a 4-atom Bi cluster on a free monolayer of MoS2, with one top S in 16 missing, unreacted with the surface
functional: HSE06+D3(BJ)//r²SCAN+rVV10
remark: the same calculation in r2SCAN+rVV10 missed its lab check; only one of the forms has an atom in the vacancy
energy of the heaped or upright form relative to the flat-lying form: -2.83 eV

supported Zn2 cluster on low-cristobalite SiO$_2$(101) covered with OSiMe3 at 2.4 groups/nm² and OH at 2.4 groups/nm², without surface reaction
functional: r²SCAN+rVV10
remark: this method missed its lab check; may include a change of the surface itself; an atom lies within the surface; the flat form isn't level
energy of the heaped or upright form relative to the flat-lying form: 0.00 eV

Mn_3 on Si(111) terminated with 1 ML CH$_3$, counted as one CH$_3$ per top Si atom, without surface reaction
functional: DFT (PBEsol)
remark: the same calculation in r2SCAN+rVV10 missed its lab check; may include a change of the surface itself; rests on an intact structure that is metastable against reacting with the surface; the heaped form may be barely stable, or a saddle
energy of the heaped or upright form relative to the flat-lying form: 0.12 eV

Sb_6/TiO$_2$(110) (rutile, clean surface), without surface reaction
functional: rev-vdW-DF2
remark: the same calculation in r2SCAN+rVV10 missed its lab check; depends on the slab's thickness
energy of the heaped or upright form relative to the flat-lying form: -0.96 eV

ZrN(100)-supported Bi_3 cluster (bare support), without surface reaction
functional: RPBE
remark: the same calculation in r2SCAN+rVV10 missed its lab check; the program warned about an electronic state
energy of the heaped or upright form relative to the flat-lying form: 1.04 eV

tin cluster containing 4 atoms, supported on platinum(111), without surface reaction
functional: r²SCAN+rVV10
remark: this method missed its lab check; the program warned about an electronic state
energy of the heaped or upright form relative to the flat-lying form: 2.52 eV

In_4 cluster on the bare TiSi$_2$(001) surface of the C54 phase, without surface reaction
functional: DFT (PBEsol)
remark: the same calculation in r2SCAN+rVV10 missed its lab check; the thin slab distorts; the surface is metastable, as it has a lower form
energy of the heaped or upright form relative to the flat-lying form: 0.77 eV

2-atom Mg cluster on the β-Si$_3$N$_4$(10$\bar{1}$0) surface with NH$_2$ and NH groups at 4.5 and 4.5 per nm², respectively, without surface reaction
functional: r²SCAN+rVV10
remark: this method missed its lab check
energy of the heaped or upright form relative to the flat-lying form: -0.13 eV

a 4-atom Co cluster on bare wurtzite ZnO(10-10), unreacted with the surface
functional: rev-vdW-DF2
remark: the same calculation in r2SCAN+rVV10 missed its lab check; rests on an intact structure that is metastable against reacting with the surface; the flat form isn't level
energy of the heaped or upright form relative to the flat-lying form: 0.05 eV

Bi_n cluster (n = 4) on a 4H-SiC(0001) slab with all top Si atoms singly H-terminated, without surface reaction
functional: rev-vdW-DF2
remark: the same calculation in r2SCAN+rVV10 missed its lab check
energy of the heaped or upright form relative to the flat-lying form: -1.66 eV

Pd_5 adsorbed on the (2×1) O/W(110) surface with 0.50 ML O in triply coordinated sites, without surface reaction
functional: DFT (PBEsol)
remark: the same calculation in r2SCAN+rVV10 missed its lab check; a larger cell may hold a lower, longer shape; rests on an intact structure that is metastable against reacting with the surface; the flat form isn't level
energy of the heaped or upright form relative to the flat-lying form: 0.74 eV

Pt_2 cluster on 1L-MoTe$_2$, without surface reaction
functional: rev-vdW-DF2
remark: the same calculation in r2SCAN+rVV10 missed its lab check
energy of the heaped or upright form relative to the flat-lying form: 0.73 eV